- ZnO(10-10) [P6_3mc]/MgSiN2(100) [Pna2_1] heterojunction: r2SCAN+rVV10 with HSE06 band edges valence-band edge of ZnO above that of MgSiN2 -0.687 eV, conduction-band edge of ZnO above that of MgSiN2 -3.75 eV